amorphous Ga-Zn oxide (Ga:Zn = 2:1), O atom (bonded to 2 Ga and 1 Zn; 3.27 Å from the defect) at an O vacancy (charge 0; the missing O was bonded to 2 Ga and 1 Zn; nearest metals Ga at 1.5 Å, Ga at 1.6 Å, Zn at 2.4 Å, Zn at 3.1 Å and Ga at 3.2 Å) / HSE06 on r²SCAN geometries (remark: such values missed their lab check; a learned potential made the glass) / quadrupole coupling C_Q of ¹⁷O 5.01 MHz
a-Ga-Zn-O (cation ratio Ga:Zn = 5:1), O atom (bonded to 3 Ga; 3.71 Å from the defect) at interstitial H (charge +1; as a hydroxyl; nearest metals Ga at 2.3 Å, Ga at 2.4 Å, Ga at 2.6 Å, Zn at 2.6 Å and Ga at 3.1 Å) / LAK on r²SCAN geometries (remark: such values missed their lab check; a learned potential made the glass) / quadrupole coupling C_Q of ¹⁷O 4.99 MHz
amorphous InGaZnO_x (In/Ga/Zn molar ratio 1/3/6), O atom (bonded to 1 Ga and 3 Zn; 2.65 Å from the defect) at an O vacancy holding one H (charge -1; as H on metal; the missing O was bonded to 2 Ga and 1 Zn; nearest metals Ga at 1.7 Å, Zn at 1.9 Å, Ga at 2.5 Å, Zn at 3.2 Å and Ga at 3.3 Å) / LAK on r²SCAN geometries (remark: such values missed their lab check; a learned potential made the glass; it may ionize in a larger cell; metals trap two of the electrons, and in HSE06 such forms are almost never as stable as charge +1) / quadrupole coupling C_Q of ¹⁷O 3.08 MHz
amorphous InGaZnO_x (In/Ga/Zn molar ratio 3/1/2), O atom (bonded to 1 In and 2 Ga; 3.57 Å from the defect) at an O vacancy holding two H (charge +2; as one H on metal and a hydroxyl; the missing O was bonded to 1 In and 2 Zn; nearest metals Zn at 1.9 Å, Zn at 2.0 Å, In at 2.1 Å, In at 3.3 Å and Ga at 3.4 Å) / LAK on r²SCAN geometries (remark: such values missed their lab check; a learned potential made the glass) / quadrupole coupling C_Q of ¹⁷O 3.92 MHz
amorphous In-Ga-Zn oxide (In:Ga:Zn = 5:1:6), O atom (bonded to 3 In; 2.98 Å from the defect) at an O vacancy holding one H (charge -1; as H on metal; the missing O was bonded to 2 In and 2 Zn; nearest metals Zn at 2.0 Å, In at 2.0 Å, Zn at 2.2 Å, In at 2.4 Å and Zn at 3.1 Å) / r2SCAN meta-GGA (remark: such values missed their lab check; a learned potential made the glass; it may ionize in a larger cell; metals trap two of the electrons, and in HSE06 such forms are almost never as stable as charge +1) / quadrupole coupling C_Q of ¹⁷O 4.75 MHz / field-gradient asymmetry η 0.21
amorphous In-Zn oxide (In:Zn = 1:3), O atom (bonded to 3 In; 3.15 Å from the defect) at an O vacancy holding two H (charge 0; as two H on metals; the missing O was bonded to 1 In and 3 Zn; nearest metals In at 2.0 Å, Zn at 2.1 Å, Zn at 2.1 Å, Zn at 2.3 Å and In at 3.3 Å) / HSE06 on r²SCAN geometries (remark: such values missed their lab check; a learned potential made the glass) / quadrupole coupling C_Q of ¹⁷O 5.05 MHz
a-In-Zn-O (cation ratio In:Zn = 2:1), O atom (bonded to 2 In and 1 Zn; 3.74 Å from the defect) at interstitial H (charge -1; as H on metal; nearest metals Zn at 1.7 Å, In at 2.1 Å, In at 2.2 Å, In at 3.0 Å and In at 3.0 Å) / LAK on r²SCAN geometries (remark: such values missed their lab check; a learned potential made the glass; usually not the lowest form at this charge) / quadrupole coupling C_Q of ¹⁷O 2.85 MHz
amorphous In-Ga-Zn oxide (In:Ga:Zn = 3:2:1), O atom (bonded to 2 In, 1 Ga and 1 Zn at 1.89 to 2.49 Å), defect-free, quenched sample 3 / HSE06 on r²SCAN geometries (remark: such values missed their lab check; a learned potential made the glass; the sign means little, as η is near 1) / quadrupole coupling C_Q of ¹⁷O 2.51 MHz
amorphous-phase In2O3, O atom (bonded to 4 In at 2.16 to 2.60 Å), pristine structure from quench run 5 / r2SCAN meta-GGA (remark: such values missed their lab check; a learned potential made the glass) / quadrupole coupling C_Q of ¹⁷O -2.55 MHz / field-gradient asymmetry η 0.27
a-Ga-Zn-O (cation ratio Ga:Zn = 1:1), O atom (bonded to 2 Ga and 1 Zn at 1.85 to 2.11 Å), pristine structure from quench run 6 / r2SCAN meta-GGA (remark: such values missed their lab check; a learned potential made the glass) / quadrupole coupling C_Q of ¹⁷O 5.03 MHz / field-gradient asymmetry η 0.47
a-Ga-Zn-O (cation ratio Ga:Zn = 1:2), O atom (bonded to 1 Ga and 3 Zn; 3.63 Å from the defect) at an O vacancy with one H 3.9 Å away (charge -1; as H on metal; the missing O was bonded to 4 Zn; the metals nearest to the vacant site are Zn at 1.6 Å, Zn at 1.8 Å, Zn at 1.9 Å, Zn at 2.1 Å and Zn at 2.9 Å) / LAK on r²SCAN geometries (remark: such values missed their lab check; a learned potential made the glass; it may ionize in a larger cell; metals trap two of the electrons, and in HSE06 such forms are almost never as stable as charge +1) / quadrupole coupling C_Q of ¹⁷O 1.74 MHz
a-In-Ga-O (cation ratio In:Ga = 1:5), O atom (bonded to 1 In and 2 Ga at 1.86 to 2.20 Å) (the lower in coupling of 2 such), pristine structure from quench run 8 / HSE06 on r²SCAN geometries (remark: such values missed their lab check; a learned potential made the glass) / quadrupole coupling C_Q of ¹⁷O 3.54 MHz
amorphous In-Zn oxide (In:Zn = 1:1), O atom (bonded to 1 In and 3 Zn; 3.92 Å from the defect) at an O vacancy holding two H (charge +2; as one H on metal and a hydroxyl; the missing O was bonded to 3 In and 1 Zn; nearest metals Zn at 1.8 Å, In at 2.2 Å, In at 2.3 Å, In at 2.8 Å and In at 3.0 Å) / LAK on r²SCAN geometries (remark: such values missed their lab check; a learned potential made the glass) / quadrupole coupling C_Q of ¹⁷O -2.70 MHz
a-In-Ga-O (cation ratio In:Ga = 3:1), O atom (bonded to 2 In and 1 Ga; 2.62 Å from the defect) at interstitial H (charge -1; as a hydroxyl; nearest metals Ga at 2.3 Å, In at 2.4 Å, Ga at 2.6 Å, In at 2.6 Å and In at 3.4 Å) / HSE06 on r²SCAN geometries (remark: such values missed their lab check; a learned potential made the glass; it may ionize in a larger cell; metals trap two of the electrons, and in HSE06 such forms are almost never as stable as charge +1) / quadrupole coupling C_Q of ¹⁷O 4.03 MHz
amorphous InGaZnO_x (In/Ga/Zn molar ratio 3/1/1), O atom (bonded to 3 In and 1 Ga at 2.00 to 2.29 Å), pristine structure from quench run 5 / r2SCAN meta-GGA (remark: such values missed their lab check; a learned potential made the glass) / quadrupole coupling C_Q of ¹⁷O 1.81 MHz / field-gradient asymmetry η 0.70
amorphous InGaZnO_x (In/Ga/Zn molar ratio 2/3/1), O atom (bonded to 1 In, 2 Ga and 1 Zn; 2.55 Å from the defect) at an O vacancy (charge 0; the missing O was bonded to 1 In and 2 Ga; nearest metals Ga at 1.5 Å, In at 1.9 Å, Ga at 2.4 Å, Ga at 3.3 Å and Ga at 3.7 Å) / LAK on r²SCAN geometries (remark: such values missed their lab check; a learned potential made the glass) / quadrupole coupling C_Q of ¹⁷O -1.97 MHz
amorphous InGaZnO_x (In/Ga/Zn molar ratio 1/2/1), O atom (bonded to 2 Ga and 1 Zn at 1.82 to 2.00 Å), pristine structure from quench run 6 / HSE06 on r²SCAN geometries (remark: such values missed their lab check; a learned potential made the glass) / quadrupole coupling C_Q of ¹⁷O 5.14 MHz
a-In-Zn-O (cation ratio In:Zn = 5:1), O atom (bonded to 3 In; 3.14 Å from the defect) at interstitial H (charge +1; as a hydroxyl; nearest metals In at 2.6 Å, In at 2.8 Å, In at 2.9 Å, In at 2.9 Å and In at 3.1 Å) / r2SCAN meta-GGA (remark: such values missed their lab check; a learned potential made the glass; the sign means little, as η is near 1) / quadrupole coupling C_Q of ¹⁷O 4.74 MHz / field-gradient asymmetry η 0.94
a-Ga-Zn-O (cation ratio Ga:Zn = 1:5), O atom (bonded to 1 Ga and 2 Zn; 2.75 Å from the defect) at an O vacancy holding one H (charge -1; as H on metal; the missing O was bonded to 4 Zn; nearest metals Zn at 1.6 Å, Zn at 1.7 Å, Zn at 1.7 Å, Zn at 2.2 Å and Zn at 3.5 Å) / LAK on r²SCAN geometries (remark: such values missed their lab check; a learned potential made the glass; metals trap two of the electrons, and in HSE06 such forms are almost never as stable as charge +1; the sign means little, as η is near 1) / quadrupole coupling C_Q of ¹⁷O -4.55 MHz
amorphous InGaZnO_x (In/Ga/Zn molar ratio 2/1/3), O atom (bonded to 3 In and 1 Zn; 2.71 Å from the defect) at an O vacancy (charge +2; the missing O was bonded to 2 In and 2 Zn; nearest metals Zn at 1.8 Å, In at 2.6 Å, Zn at 2.6 Å, In at 2.7 Å and In at 3.4 Å) / HSE06 on r²SCAN geometries (remark: such values missed their lab check; a learned potential made the glass; includes a lasting rearrangement of the glass) / quadrupole coupling C_Q of ¹⁷O 1.76 MHz
a-In-Zn-O (cation ratio In:Zn = 1:2), O atom (bonded to 2 In and 2 Zn; 3.19 Å from the defect) at interstitial H (charge -1; as H on metal; nearest metals In at 1.9 Å, In at 2.0 Å, Zn at 2.8 Å, In at 2.9 Å and Zn at 3.1 Å) / HSE06 on r²SCAN geometries (remark: such values missed their lab check; a learned potential made the glass; usually not the lowest form at this charge) / quadrupole coupling C_Q of ¹⁷O 5.15 MHz
a-In-Ga-O (cation ratio In:Ga = 2:1), O atom (bonded to 2 In and 1 Ga; to 1 In and 2 Ga without the defect; 2.35 Å from the defect) at an O vacancy (charge +2; the missing O was bonded to 3 In and 1 Ga; nearest metals Ga at 1.8 Å, In at 2.1 Å, In at 2.1 Å, In at 2.6 Å and Ga at 3.8 Å) / HSE06 on r²SCAN geometries (remark: such values missed their lab check; a learned potential made the glass; includes a lasting rearrangement of the glass) / quadrupole coupling C_Q of ¹⁷O 3.72 MHz
amorphous InGaZnO_x (In/Ga/Zn molar ratio 1/3/2), O atom (bonded to 1 In and 2 Ga; 3.30 Å from the defect) at an O vacancy (charge 0; the missing O was bonded to 2 In and 1 Ga; nearest metals In at 1.3 Å, In at 1.8 Å, Ga at 2.9 Å, Zn at 3.3 Å and Zn at 3.5 Å) / LAK on r²SCAN geometries (remark: such values missed their lab check; a learned potential made the glass) / quadrupole coupling C_Q of ¹⁷O 5.17 MHz
amorphous-phase InGaZnO4, O atom (bonded to 2 Ga and 3 Zn; to 2 Ga and 2 Zn without the defect; 3.16 Å from the defect) at an O vacancy with one H 2.7 Å away (charge -1; as H on metal; the missing O was bonded to 1 In and 3 Zn; the metals nearest to the vacant site are In at 1.4 Å, Zn at 2.2 Å, Zn at 2.4 Å, Zn at 3.0 Å and In at 3.2 Å) / r2SCAN meta-GGA (remark: such values missed their lab check; a learned potential made the glass; metals trap two of the electrons, and in HSE06 such forms are almost never as stable as charge +1; includes a lasting rearrangement of the glass) / quadrupole coupling C_Q of ¹⁷O -2.09 MHz / field-gradient asymmetry η 0.47
amorphous In-Ga oxide (In:Ga = 1:2), O atom (bonded to 1 In and 2 Ga; 3.89 Å from the defect) at interstitial H (charge +1; as a hydroxyl; nearest metals Ga at 2.6 Å, Ga at 2.6 Å, Ga at 2.7 Å, Ga at 3.1 Å and In at 3.3 Å) / HSE06 on r²SCAN geometries (remark: such values missed their lab check; a learned potential made the glass; includes a lasting rearrangement of the glass) / quadrupole coupling C_Q of ¹⁷O 5.39 MHz
amorphous InGaZnO_x (In/Ga/Zn molar ratio 1/4/1), O atom (bonded to 3 Ga; 2.77 Å from the defect) at an O vacancy (charge 0; the missing O was bonded to 1 In and 3 Ga; nearest metals Ga at 1.5 Å, Ga at 2.0 Å, Ga at 2.4 Å, In at 2.5 Å and Ga at 3.2 Å) / LAK on r²SCAN geometries (remark: such values missed their lab check; a learned potential made the glass) / quadrupole coupling C_Q of ¹⁷O 4.90 MHz
amorphous-phase Ga2O3, O atom (bonded to 3 Ga; 2.57 Å from the defect) at an O vacancy (charge 0; the missing O was bonded to 3 Ga; nearest metals Ga at 2.1 Å, Ga at 2.1 Å, Ga at 2.3 Å, Ga at 3.0 Å and Ga at 3.2 Å) / LAK on r²SCAN geometries (remark: such values missed their lab check; a learned potential made the glass) / quadrupole coupling C_Q of ¹⁷O 6.71 MHz
amorphous InGaZnO_x (In/Ga/Zn molar ratio 1/1/2), O atom (bonded to 2 In and 1 Zn; 3.62 Å from the defect) at an O vacancy (charge +2; the missing O was bonded to 2 In and 2 Zn; nearest metals Zn at 2.3 Å, In at 2.3 Å, In at 2.3 Å, Zn at 2.8 Å and Zn at 3.2 Å) / r2SCAN meta-GGA (remark: such values missed their lab check; a learned potential made the glass) / quadrupole coupling C_Q of ¹⁷O 4.04 MHz / field-gradient asymmetry η 0.75
amorphous In-Ga-Zn oxide (In:Ga:Zn = 4:1:1), O atom (bonded to 3 In and 1 Zn; 2.62 Å from the defect) at an O vacancy (charge +2; the missing O was bonded to 3 In; nearest metals In at 2.3 Å, In at 2.5 Å, In at 2.8 Å, In at 3.0 Å and In at 3.1 Å) / LAK on r²SCAN geometries (remark: such values missed their lab check; a learned potential made the glass) / quadrupole coupling C_Q of ¹⁷O -3.39 MHz